DFT results

Within GGA-PBEsol, HfIr2Ga (I4/mmm, tetragonal) (-2.4% biaxial strain in the (001) plane, other dimensions held) is found to have a softest optical mode frequency at q = 0 (negative if unstable) of 134.9 1/cm.
Within HSE06 hybrid DFT, Mn2FeZn (P4/mmm, tetragonal) (remark: doubtful: it relaxed to a cell whose proportions differ from the given one's by over 8%) is found to have a softest optical mode frequency at q = 0 (negative if unstable) of 144.1 1/cm.